Nb2V3Fe (space group R-3m), Zn_Fe, substituted fraction x = 1/4
functional: DFT-HSE06
remark: doubtful: it includes the strain energy of another functional's geometry
ΔE_sub: -0.22 eV

BaIr2In9 (space group P6/mmm), Cd_In (10-fold site), substituted fraction x = 1/18
functional: DFT-HSE06
ΔE_sub: 0.08 eV

D019 WIr3, Pt_W, substituted fraction x = 1/6
functional: rev-vdW-DF2
remark: doubtful: it includes the strain energy of another functional's geometry
ΔE_sub: 2.06 eV

MgCdZn2Se4 (space group I-42m), Br_Se, substituted fraction x = 1/16
functional: DFT-PBEsol
ΔE_sub: 0.96 eV

PbSe2 (space group I4/mcm), Cl substituting for Se, 1 in 16
functional: OFR2
remark: doubtful: it includes the strain energy of another functional's geometry
ΔE_sub: -0.36 eV

K2LiAlH6 (space group Fm-3m), Na substituting for K, 1 in 8
functional: vdW-DF3-opt2
ΔE_sub: 0.50 eV

Ga2Al4N3P3 (space group Cm), Fe substituting for Ga (4-fold site), 1 in 4
functional: DFT-r2SCAN
ΔE_sub: 1.28 eV

Sn3Te2S2 (space group P-1), Bi_Te, substituted fraction x = 1/10
functional: rev-vdW-DF2
remark: doubtful: it includes the strain energy of another functional's geometry
ΔE_sub: 0.68 eV

B4N3P (space group Amm2), C_P, substituted fraction x = 1/8
functional: DFT-PBEsol
ΔE_sub: -2.95 eV

HfNiCuIn (space group F-43m), Sc substituting for Hf, 1 in 8
functional: DFT-r2SCAN
ΔE_sub: -0.29 eV

BaMgZn2Ga2 (space group P-3m1), Al_Zn, substituted fraction x = 1/18
functional: DFT-r2SCAN
ΔE_sub: 0.12 eV

SrV4O10 (space group P-1), Na_V (site 2 of 4), substituted fraction x = 1/8
functional: DFT-r2SCAN
remark: doubtful
ΔE_sub: 6.06 eV

Sc4C3 (space group I-43d), Rh substituting for Sc, 1 in 16
functional: DFT-PBEsol
ΔE_sub: 2.04 eV

Mg3Sc2SiO8 (space group Cm), Cu substituting for Mg (site 1 of 3), 1 in 6
functional: DFT-PBEsol
ΔE_sub: 4.92 eV

CsRb3Zn2Sn2 (space group Pm), Al_Zn, substituted fraction x = 1/8
functional: vdW-DF2
remark: doubtful: it includes the strain energy of another functional's geometry
ΔE_sub: 0.56 eV

BaBiSe3 (space group P-1), Br_Se (5-fold site), substituted fraction x = 1/18
functional: r²SCAN+SOC
remark: doubtful: it includes the strain energy of another functional's geometry
ΔE_sub: -0.64 eV

MoVS3Te (space group P-6m2), Re_Mo (next to 6 S), substituted fraction x = 1/6
functional: DFT-r2SCAN
remark: doubtful: it includes the strain energy of another functional's geometry
ΔE_sub: 1.58 eV

Hf2Sn2S5Se3 (space group P3m1), In_Sn (next to 3 S and 3 Se), substituted fraction x = 1/6
functional: DFT-r2SCAN
remark: doubtful: it includes the strain energy of another functional's geometry
ΔE_sub: 0.32 eV

Ba2Au4Sn3Sb (space group C222), In_Au (site 1 of 3), substituted fraction x = 1/12
functional: GAM
remark: doubtful: it includes the strain energy of another functional's geometry
ΔE_sub: 0.29 eV

IrAgBi2O8 (space group P2/m), Te_Bi, substituted fraction x = 1/4
functional: OFR2
remark: doubtful: it includes the strain energy of another functional's geometry
ΔE_sub: -0.01 eV

CsCl-type RuSi (space group Pm-3m), Ag_Ru, substituted fraction x = 1/16
functional: optB88-vdW
remark: doubtful: it includes the strain energy of another functional's geometry
ΔE_sub: 3.56 eV

Sr3Ga3Ge2NbO14 (space group P321), Al_Ga, substituted fraction x = 1/6
functional: r²SCAN+rVV10
ΔE_sub: -2.96 eV

SnGe6Si (space group I-4), As_Ge (site 2 of 3), substituted fraction x = 1/24
functional: r²SCAN+rVV10
remark: doubtful
ΔE_sub: 0.44 eV

CaSnO3 (space group R-3), K_Ca, substituted fraction x = 1/6
functional: DFT-HSE06
ΔE_sub: 6.12 eV